Computed values

crystal & symmetry & system & functional & result \\
\hline
Nb$_{2}$AsP & Pc, No. 7 & - & PET-OMAD-S (machine-learned potential) & cell volume per atom 16.4 Å3/atom \\
AgAl$_{6}$ & C2/m, No. 12 & (100) face, 8.7 Å film & EAM (force field) & surface energy 1.10 J/m^2 \\
Bi$_{2}$ScSbSe$_{2}$Te$_{4}$ & Pm, No. 6 & - & SevenNet-0+D3(BJ) (machine-learned potential) & G$_{Hill}$ 11.59 GPa; Young's modulus (Voigt–Reuss–Hill average) 31.49 GPa; ν$_{H}$ 0.359 \\
Mo$_{4}$S$_{4}$SeTe$_{3}$ & Cm, No. 8 & vanadium on the molybdenum site (next to 4 S and 2 Se), 1 in 8 & PBE+D3(BJ) & substitution energy E$_{sub}$ -0.25 eV \\
hexagonal-diamond Ge & P63/mmc & (11-20) surface, 10.0 Å film, hydrogen-capped & DFT-HSE06 & E$_{vac}$ − E$_{CBM}$ 3.07 eV \\
ScAlN$_{2}$ & Pmmn, No. 59 & - & DFT (LDA) & heat of formation -1.88 eV per atom \\
zinc blende SiGe & F$\bar{4}$3m, No. 216 & (110) face, 9.8 Å film, hydrogen-capped & PBE0@PBE & ionization energy 5.15 eV \\
GeSiO$_{4}$ & P2$_{1}$2$_{1}$2, No. 18 & (010) face, 7.0 Å film & DFT-PBE & E$_{vac}$ − E$_{CBM}$ 4.57 eV \\
HP3-SiS$_{2}$ & - & (110) face, 7.8 Å film & PET-MAD-S 1.6 (machine-learned potential) & surface energy 0.66 J/m^2 \\
AuInTe$_{2}$ & R3m, No. 160 & platinum on the gold site, 1 in 7 & DFT-PBEsol & density of states within about 0.4 eV of the Fermi energy 0.219 states/eV per atom \\
LaAu$_{3}$ & - & slab cut parallel to the (0001) plane, about 7 Å thick, with Cd for the outermost La & revPBE & WF 4.43 eV \\
Cu$_{2}$NiSn & Pmn2$_{1}$, No. 31 & - & MACE-MPA-0 (machine-learned potential) & G$_{Hill}$ 44.02 GPa; Young's modulus (Voigt–Reuss–Hill average) 118.3 GPa \\